Calculated properties

HSE06 run on rutile titanium dioxide (P4₂/mnm), Fe dopant on a Ti site, charge +1, spin 3/2, about C2v symmetry, nucleus: O with 1 Fe at 1.77 Å and 2 Ti at 2.11 Å, 1.77 Å from the atom with the most spin (remark: this charge is never the stable one; the ground state is unsure) finished: isotropic ¹⁷O hyperfine coupling a = -5.40 MHz, axial ¹⁷O hyperfine coupling b (A∥ = a + 2b) = 10.8 MHz, quadrupole coupling eQVzz/h of ¹⁷O = -8.71 MHz, field-gradient asymmetry η = 0.21, net spin on the atom (in its Voronoi cell) = 0.036 electrons, net s spin on the atom (in its PAW sphere) = 0.002 electrons
r2SCAN on HSE06 geometries run on α-quartz silica, complex formed by a P dopant on a Si site and a N dopant on an O site, charge +1, spin 1/2, about C1 symmetry, nucleus: O with 2 Si at 1.60 to 1.62 Å, 2.7 Å from the atom with the most spin (remark: in a test radical the isotropic part was over 25% off the all-electron value) finished: isotropic ¹⁷O hyperfine coupling a = -2.28 MHz, axial ¹⁷O hyperfine coupling b (A∥ = a + 2b) = -3.45 MHz
PBEsol on HSE06 geometries run on ferroelectric orthorhombic hafnium oxide, complex formed by the O vacancy and the Hf vacancy, charge -1, spin 1/2, on the O site with 3 Hf at a mean 2.10 Å, about C1 symmetry, nucleus: O with 3 Hf at 2.03 to 2.14 Å, 2.72 Å from the atom with the most spin (remark: this charge is never the stable one; the electron may be partly the host's own) finished: isotropic ¹⁷O hyperfine coupling a = -3.15 MHz, axial ¹⁷O hyperfine coupling b (A∥ = a + 2b) = -4.47 MHz, quadrupole coupling eQVzz/h of ¹⁷O = 1.91 MHz, net spin on the atom (in its Voronoi cell) = 0.027 electrons
PBEsol on HSE06 geometries run on monoclinic gallium oxide, complex formed by a N dopant on an O site and a N dopant on an O site, charge -1, spin 1/2, on the O site with 3 Ga at a mean 1.87 Å and the O site with 3 Ga at a mean 1.87 Å, about C2h symmetry, nucleus: O with 3 Ga at 1.84 to 1.95 Å, 3.15 Å from the atom with the most spin, mean of 2 alike (remark: this charge is never the stable one) finished: isotropic ¹⁷O hyperfine coupling a = -1.76 MHz, axial ¹⁷O hyperfine coupling b (A∥ = a + 2b) = -1.93 MHz, quadrupole coupling eQVzz/h of ¹⁷O = 6.51 MHz, net spin on the atom (in its Voronoi cell) = 0.013 electrons
HSE06 run on alpha-Al2O3 (R-3c), C on Al's site next to N on O's site, charge +1, spin 1/2, about C1 symmetry, nucleus: O with 1 C at 1.31 Å and 2 Al at 2.02 to 2.21 Å, 2.3 Å from the atom with the most spin (remark: this charge is never the stable one) finished: isotropic ¹⁷O hyperfine coupling a = -3.49 MHz, axial ¹⁷O hyperfine coupling b (A∥ = a + 2b) = -7.16 MHz, quadrupole coupling eQVzz/h of ¹⁷O = -8.45 MHz, field-gradient asymmetry η = 0.56, net spin on the atom (in its Voronoi cell) = 0.037 electrons, net s spin on the atom (in its PAW sphere) = 0.001 electrons
DD-PBE0 on HSE06 geometries run on monoclinic zirconia, Cu dopant on a Zr site, charge +2, spin 3/2, about C1 symmetry, nucleus: O with 1 Cu at 1.84 Å and 2 Zr at 2.36 to 2.42 Å, with the most spin (remark: a lower, rearranged state exists; the ground state is unsure) finished: isotropic ¹⁷O hyperfine coupling a = -19.2 MHz, axial ¹⁷O hyperfine coupling b (A∥ = a + 2b) = -41.8 MHz, quadrupole coupling eQVzz/h of ¹⁷O = -12.3 MHz, net spin on the atom (in its Voronoi cell) = 0.888 electrons
DD-PBE0 on HSE06 geometries run on ordered Hf₀.₅Zr₀.₅O₂ (Pc), complex formed by an O self-interstitial and an O self-interstitial, polar orthorhombic phase, Hf and Zr in alternate (001) planes, charge +1, spin 1/2, about C1 symmetry, nucleus: O with 1 O at 1.43 Å, 1 Zr at 2.10 Å and 1 Hf at 2.13 Å, part of the defect, 2.58 Å from the atom with the most spin (remark: this charge is never the stable one) finished: isotropic ¹⁷O hyperfine coupling a = -0.15 MHz, axial ¹⁷O hyperfine coupling b (A∥ = a + 2b) = -3.93 MHz, quadrupole coupling eQVzz/h of ¹⁷O = -17.8 MHz, net spin on the atom (in its Voronoi cell) = 0.016 electrons
r2SCAN on HSE06 geometries run on bixbyite indium oxide, Fe dopant on an In site, charge 0, spin 5/2, on the In site with 6 O at a mean 2.19 Å, about C2 symmetry, nucleus: O with 3 In at 2.12 to 2.19 Å and 1 Fe at 2.16 Å, 2.16 Å from the atom with the most spin, mean of 2 alike (remark: in a test radical the isotropic part was over 25% off the all-electron value) finished: isotropic ¹⁷O hyperfine coupling a = -8.38 MHz, axial ¹⁷O hyperfine coupling b (A∥ = a + 2b) = -3.22 MHz
PBEsol on HSE06 geometries run on Si₂N₂O (disilicon dinitride oxide) (Cmc2₁), complex formed by a H interstitial and an Al dopant on a Si site, charge -1, spin 1/2, about C1 symmetry, nucleus: O with 2 Si at 1.61 to 1.63 Å, 2.46 Å from the atom with the most spin (remark: this charge is never the stable one) finished: isotropic ¹⁷O hyperfine coupling a = -15.3 MHz, axial ¹⁷O hyperfine coupling b (A∥ = a + 2b) = -3.68 MHz, quadrupole coupling eQVzz/h of ¹⁷O = -5.05 MHz, net spin on the atom (in its Voronoi cell) = 0.023 electrons
HSE06 run on InGaZnO₄ (IGZO) (P2/m), complex formed by the Zn vacancy and a N dopant on an O site, Ga and Zn ordered in rows, charge -2, spin 1/2, on the O site with 2 Ga and 2 Zn at a mean 2.03 Å, about Cs symmetry, nucleus: O with 2 Ga at 1.82 Å and 1 Zn at 2.15 Å, 3.09 Å from the atom with the most spin finished: isotropic ¹⁷O hyperfine coupling a = -3.28 MHz, axial ¹⁷O hyperfine coupling b (A∥ = a + 2b) = -1.49 MHz, quadrupole coupling eQVzz/h of ¹⁷O = -5.42 MHz, field-gradient asymmetry η = 0.72, net spin on the atom (in its Voronoi cell) = 0.007 electrons, net p spin on the atom (in its PAW sphere) = 0.006 electrons
DD-PBE0 on HSE06 geometries run on zircon (ZrSiO₄), Zr vacancy, charge +1, spin 1/2, about C1 symmetry, nucleus: O with 2 O at 1.42 to 1.43 Å, part of the defect, 2.97 Å from the atom with the most spin (remark: the state is in doubt) finished: isotropic ¹⁷O hyperfine coupling a = 0.35 MHz, axial ¹⁷O hyperfine coupling b (A∥ = a + 2b) = -0.35 MHz, quadrupole coupling eQVzz/h of ¹⁷O = 25.5 MHz, net spin on the atom (in its Voronoi cell) = 0.000 electrons
HSE06 run on ZnO (zinc oxide), C dopant on an O site, charge -1, spin 1/2, about C1 symmetry, nucleus: O with 4 Zn at 1.95 to 2.03 Å, 3.24 Å from the atom with the most spin, mean of 2 alike finished: isotropic ¹⁷O hyperfine coupling a = -12.1 MHz, axial ¹⁷O hyperfine coupling b (A∥ = a + 2b) = -3.53 MHz, quadrupole coupling eQVzz/h of ¹⁷O = 0.43 MHz, field-gradient asymmetry η = 0.56, net spin on the atom (in its Voronoi cell) = 0.020 electrons, net s spin on the atom (in its PAW sphere) = 0.002 electrons
PBEsol on HSE06 geometries run on hafnon (hafnium silicate), F dopant on an O site, charge 0, spin 1/2, about Cs symmetry, nucleus: O with 1 Si at 1.65 Å and 2 Hf at 2.15 to 2.18 Å, 2.65 Å from the atom with the most spin (remark: this charge is never the stable one) finished: isotropic ¹⁷O hyperfine coupling a = -64.9 MHz, axial ¹⁷O hyperfine coupling b (A∥ = a + 2b) = -10.1 MHz, net spin on the atom (in its Voronoi cell) = 0.079 electrons
PBEsol on HSE06 geometries run on 4H-SiC (P63mc), O on C's site next to a vacancy of Si, 4H polytype, charge -1, spin 1/2, on the hexagonal site of C and the quasi-cubic site of Si, about C1 symmetry, nucleus: O with 3 Si at 1.83 Å, part of the defect, 3.52 Å from the atom with the most spin finished: isotropic ¹⁷O hyperfine coupling a = -1.01 MHz, axial ¹⁷O hyperfine coupling b (A∥ = a + 2b) = -0.47 MHz, quadrupole coupling eQVzz/h of ¹⁷O = 6.68 MHz, net spin on the atom (in its Voronoi cell) = 0.004 electrons
r2SCAN on HSE06 geometries run on α-quartz germanium dioxide, N dopant on an O site, charge 0, spin 1/2, about C1 symmetry, nucleus: O with 2 Ge at 1.74 to 1.75 Å, 2.89 Å from the atom with the most spin (remark: in a test radical the isotropic part was over 25% off the all-electron value) finished: isotropic ¹⁷O hyperfine coupling a = -6.76 MHz, axial ¹⁷O hyperfine coupling b (A∥ = a + 2b) = -4.77 MHz
r2SCAN on HSE06 geometries run on C-type yttrium oxide, Y vacancy, charge +2, spin 3/2, on the Y site with 6 O at a mean 2.28 Å, about C2 symmetry, nucleus: O with 1 O at 1.32 Å and 2 Y at 2.57 to 2.62 Å, 3.67 Å from the atom with the most spin, mean of 2 alike (remark: the state is in doubt; the ground state is unsure; in a test radical the isotropic part was over 25% off the all-electron value) finished: isotropic ¹⁷O hyperfine coupling a = -22.8 MHz, axial ¹⁷O hyperfine coupling b (A∥ = a + 2b) = -27.4 MHz